DFT results

DD-PBE0 on HSE06 geometries gives In on Si's site next to a vacancy of Si in diamond cubic Si in Fd-3m (charge 0, spin 1/2, about C2h symmetry, nucleus: Si with 4 Si at 2.36 to 2.38 Å, 3.93 Å from the atom with the most spin, mean of 2 alike) (remark: sensitive to the k-mesh) a Voronoi atomic spin population ρ of 0.014 electrons.